First-principles data

With the study of a defect (r2SCAN+rVV10, against HSE06's band edges), we obtain for the point defect Li<sub>i</sub> in MgHg<sub>2</sub>Cd<sub>2</sub>Se<sub>5</sub> (I-4m2) a defect's formation energy in mid-gap, under the growth that favours it of -0.04 eV and an interstitial's formation energy in mid-gap, from its element of -1.92 eV.

With r²SCAN, we obtain for the (210) surface of ZrNiSi (Pnma) (no spin) a surface energy of 2.10 J/m2.

With r²SCAN, we obtain for the (201) surface of CaFe2O4 (Pnma) (slab: large) an adsorption energy of H by r2SCAN of -1.259 eV.

Calculations on the (221) surface of ThBi (Pm-3m) with r²SCAN yield a work function of 3.50 eV.

Calculations on CrGeSbO6 (P42nm) with HSE yield a largest atomic moment of 2.44 μB, a magnetisation of 0.00 T and a lead of parallel spins over the best other order of -2 meV per magnetic atom.

With r²SCAN, we obtain for Ni6InSi (P4/mmm) a calculated band gap of 0.00 eV.

Calculations on Y<sub>2</sub>ZnSi<sub>3</sub> (Imm2) with r²SCAN yield a bulk modulus of 95 GPa.

Calculations on V on C's site in C6H12O (Pc) with the study of a defect (r2SCAN+rVV10, against HSE06's band edges) yield a defect's formation energy in mid-gap, under the growth that favours it of 5.10 eV.

Calculations on the (20-1) surface of CsHgHF<sub>6</sub> (Cm) with r²SCAN (remark: may be polar) yield a surface energy of 0.11 J/m2.

Calculations on MnNi<sub>4</sub> (Cmmm) with r²SCAN yield a formation energy of -0.16 eV/atom.

Calculations on Hf<sub>2</sub>TiN<sub>3</sub> (P6<sub>3</sub>mc) with r²SCAN yield a formation energy of -1.88 eV/atom.

With PBEsol, at the ground state's structure, we obtain for Gd<sub>2</sub>Be<sub>2</sub>GeO<sub>7</sub> (P-42<sub>1</sub>m) an estimated depth of Ce³⁺'s 5d level below the conduction band of 0.23 eV.

Calculations on the (0001) surface of Fe2Ir3 (R-3m) with RPBE yield an adsorption energy of whole O2 in RPBE of -0.46 eV.

Calculations on TaCd<sub>8</sub>Zn<sub>7</sub>Si<sub>16</sub>P<sub>32</sub> (I-4) with r²SCAN yield a cohesive energy of 3.57 eV/atom.

Calculations on Nb3VC4 (Cmmm) with r²SCAN yield a bulk modulus of 287 GPa.

Calculations on the (102) surface of Ni<sub>13</sub>Zn<sub>3</sub> (I4/mmm) with r²SCAN yield a surface energy of 1.91 J/m2.

Experiment gives MoGe2 (phase not stated) a band gap of 0 eV (metallic, no gap). Calculations on α-MoGe<sub>2</sub> with r²SCAN yield a calculated band gap of 0.00 eV.

Calculations on Zn<sub>2</sub>VN<sub>3</sub> (Cmc2<sub>1</sub>) with r²SCAN yield a shear modulus of 67 GPa and a Young's modulus of 178 GPa.

With r²SCAN, we obtain for hexagonal TbPt2Sn (P6_3/mmc, No. 194) a share of the equilibrium shape on {0001} of 0.3 %.

With r²SCAN, we obtain for MoRu4Ga3 (I4/mmm) a bulk modulus of 249 GPa.

With r²SCAN, we obtain for the (101) surface of Ti<sub>2</sub>Ge (I4/mcm) (remark: on (101), nearest to Ti) a barrier to splitting adsorbed H2O in r2SCAN of 0.23 eV, a transition-state energy for splitting H2O in r2SCAN of -0.923 eV and an energy of H2O's fragments side by side in r2SCAN of -2.75 eV.

With r²SCAN, we obtain for LiAlGeSe<sub>4</sub> (I-4) a density of 4.02 g/cm³, an energy above competing phases of 15 meV/atom and a cohesive energy of 3.58 eV/atom.

With r²SCAN, we obtain for the (012) surface of Sr<sub>2</sub>Fe<sub>2</sub>O<sub>5</sub> (Fmmm) a surface energy of 0.99 J/m2.

Calculations on Li<sub>2</sub>B<sub>2</sub>Se<sub>5</sub> (C2/c) (metal: Li, role: anode) with r2SCAN+rVV10 yield a mean voltage with Li down to 0.05 V of 1.62 V, a capacity for Li down to 0.05 V of 641 mAh/g and a change of volume with Li down to 0.05 V of 88 %.